Calculated properties

crystal  symmetry  system  expt.  method  remark  result
CdZn2Te3  P63mc  Cu substituting for Zn (site 1 of 2), 1 in 12  -  PBE+D3(BJ)  -  calculated maximum bandgap in the neighbourhood of the Fermi energy 0.841 eV; calculated energy separation between the highest filled and lowest empty states 0.000 eV
Hf$_3$ZrNi$_7$Ge$_6$  R-3m, no. 166  -  -  SevenNet-l3i5 (machine-learned potential)  -  average volume per atom 14.2 A^3/atom
corundum-type In$_2$O$_3$  -  (0001) slab, film 9.7 angstroms in thickness  In2O3 (Ia-3): ionisation energy = 8.15 eV  PBEsol+D3(BJ)  -  VBM depth below vacuum 6.58 eV
LiGaTe$_2$  R3m, no. 160  -  -  PBE  -  average volume per atom 30.6 A^3/atom
Al2GaInO6(10-10)  P-3m1  8.2-Å-thick slab  -  PBE  -  VBM depth below vacuum 6.02 eV
CdSnGe$_2$O$_7$  C2, no. 5  -  -  r2SCAN  -  average bond length from Ge to its 4 closest atoms 1.754 angstrom
Bi$_3$SbSeTe$_5$  Cm, no. 8  (010) slab, film 6.5 angstroms in thickness  -  PBEsol  -  VBM depth below vacuum 4.85 eV
Al$_2$PAs  R3m, no. 160  -  -  RPBE  -  hole conductivity effective mass (directional harmonic mean) 0.293 m₀
W$_2$S$_3$Se  P3m1, no. 156  P substituting for S (site 3 of 3), 1 in every 12 substituted  -  r2SCAN+D3(BJ)-ATM  -  ΔE$_{sub}$ 1.83 eV
HfZr4  P-6m2  neutral Zr-on-Hf antisite, 40-atom cell, Hf-rich  -  LAK  doubtful: it includes the strain energy of another functional's geometry  defect formation enthalpy ΔH$_f$ 0.03 eV
Mg$_4$Ta$_2$Se$_9$  P-3c1, no. 165  neutral Mg monovacancy (site 1 of 2), 30-atom host supercell  -  PBEsol  doubtful: the moment doesn't fit the electron count, so bands are partly filled on this k-mesh  net spin magnetic moment per cell 0.583 μB; highest spin magnetic moment among all atomic sites 0.044 μB
InN  -  (10-10) film, about 12 Å thick, with aluminum in place of the outermost indium  -  PBEsol  -  mean nearest-neighbor separation 2.016 angstrom; distance between the outermost atomic planes 9.511 angstrom; shortest interatomic distance between a substituted site and the remainder of the film 1.785 angstrom
MnP2SnSeS5  -  sheet  -  LDA  doubtful  conduction-band effective mass 2.25 m₀
TaNb3N4Br4  P3m1  -  -  SCAN  -  DOS within ~0.4 eV of E$_F$ 0.436 states/eV per atom
Sn$_2$S$_3$Se  P3m1, no. 156  P substituting for S (site 3 of 3), 1 in every 12 substituted  -  PBE+D3  doubtful: it includes the strain energy of another functional's geometry  ΔE$_{sub}$ 1.87 eV
MnP-type PtSi  -  (001) slab, film 14.8 angstroms in thickness  PtSi (Pnma): work function = 4.97 eV  PBE  -  WF 4.75 eV
wurtzite ZnS  P6$_3$mc, no. 186  (11-20) slab, film 3.8 angstroms in thickness  ZnS (phase not stated): ionisation energy = 7.5 eV (photothreshold)  HSE06@PBE  -  VBM depth below vacuum 7.15 eV
HfSnZr$_2$O$_6$S$_2$  Fmm2, no. 42  Cu substituting for Zr, 1 in every 4 substituted  -  HSE06  doubtful  calculated maximum bandgap in the neighbourhood of the Fermi energy 2.604 eV
Ge$_3$H  -  sheet, outermost H replaced by F  -  PBE  -  WF 7.02 eV
BaMg$_2$Pb$_2$  P4/nmm, no. 129  -  -  SevenNet-0 (machine-learned potential)  -  formation enthalpy -0.37 eV atom⁻¹
SnGeSi6O16  C2  -  -  PBE+D3(BJ)  doubtful: it includes the strain energy of another functional's geometry  ΔE$_{mix}$ vs. C2 GeSi$_3$O$_8$ and C2 SnSi$_3$O$_8$ 2.188 meV atom⁻¹
PbCdSe$_2$  Pmn2$_1$, no. 31  -  -  PET-OMat-S (machine-learned potential)  -  lowest Γ-point phonon frequency excluding acoustic modes (imaginary reported as negative) 27.33 cm⁻¹
MoSi  P2$_1$3, no. 198  -  -  PBEsol  -  DOS within ~0.4 eV of E$_F$ 0.643 states/eV per atom
PdNiSi$_2$  P2$_1$, no. 4  (001) slab, film 4.6 angstroms in thickness  -  r2SCAN  doubtful: it includes the strain energy of another functional's geometry  γ$_{surf}$ 0.69 J/m^2
Al2SeS  Pmn21  -  -  HSE06@PBE  -  calculated smallest direct gap 2.479 eV
BiSbTe$_3$  -  neutral Bi-on-Sb antisite defect in a sheet, 20-atom host supercell  -  r2SCAN+rVV10  -  EA 4.22 eV
AcN  P6$_3$mc, no. 186  O substituting for N, 1 in every 24 substituted  -  PBEsol  -  ΔE$_{sub}$ -3.46 eV
CuBiOTe  P4/nmm, no. 129  (100) slab, film 8.0 angstroms in thickness  -  r2SCAN+rVV10  doubtful: it includes the strain energy of another functional's geometry  γ$_{surf}$ 0.56 J/m^2
Fe$_2$CoPdNi$_4$  Pmmm, no. 47  neutral Ni-on-Fe antisite defect, 32-atom host supercell  -  PBEsol  -  mean outward displacement of first-shell atoms from the defect site -0.002 angstrom; largest atomic shift in the host crystal 0.015 angstrom
NaIn  Pm-3m  (110) surface, 13.4 Å film  -  PBE  -  WF 2.95 eV
LaBC  I4mm  neutral C vacancy, 24-atom cell, from the pure elements  -  r2SCAN+D4  -  defect formation enthalpy ΔH$_f$ 1.10 eV
SnSSe  P3m1  P substituting for S (site 1 of 2), 1 in 8  -  HSE06  -  net spin magnetic moment per cell 1 μB; highest spin magnetic moment among all atomic sites 0.220 μB